DFT results

When VHg2 in I4/mmm is calculated with DFT-PBEsol, the density of states within about 0.4 eV of the Fermi level is 0.775 states/eV per atom and the largest spin moment on one atom is 0.278 μB.